Computed values

r2SCAN run on Cu substituting for W at the coincidence interface of tetragonal WSi2(110) with Ta-terminated WC-type TaN(0001), one solute atom per 0.71 nm², matched at 4:9 surface cells, rotated by 0.2°, TaN strained by 3.1% and 2.3% (remark: not checked against measurements; an idealized interface, with no sites tried inside the TaN; the host has moments that may be an artifact; the conductor would break within itself first) finished: fracture-surface segregation energy of a substitutional solute relative to bulk WSi2, solute on the WSi2 side (negative if bound) = -3.19 eV
r2SCAN run on Mo substituting for W at the tetragonal WSi2(110)/Ti-terminated TiN(111) coincidence interface, one solute atom per 0.71 nm², matched at 4:9 surface cells, rotated by 0.2°, TiN strained by 1.2% and 0.4% (remark: not checked against measurements; an idealized interface, with no sites tried inside the TiN; the conductor would break within itself first) finished: ΔE_seg (substitutional site in bulk WSi2 → TiN fracture surface, < 0 if bound) = 3.44 eV
r2SCAN run on S-for-Si substitution at the (211) twin boundary in C11b WSi2, one solute atom per 0.85 nm² (remark: not checked against measurements) finished: solute segregation energy to the free surface of WSi2, substitutional bulk reference, most favourable site on either fracture surface (negative favours segregation) = -3.19 eV